Task: estimate the PBEsol ΔSCF on r2SCAN+rVV10 geometries result for a surface O atom (bonded to Hf, and to Mo of the adsorbate; accepting an H bond from O; level with the adsorbate-free surface's top heavy atom) beside the adsorbed product of the step O-H* + Mo(NtBu)2(NMe2)2 → O-Mo(NtBu)2(NMe2)* + HNMe2 on hydroxylated monoclinic HfO₂(1̄11) surface (2.3 terminal OH/nm², 2.3 bridging OH/nm²) (surface coverage 0.76 nm⁻²) (remark: its lab check passed, but had no case like this; the product may have lower forms).
Answer: core-level O 1s binding energy (from the vacuum level of the adsorbate-free surface, calibrated to one measured line) 535.28 eV and core-level O 1s binding-energy shift (relative to the substrate's own line) -0.07 eV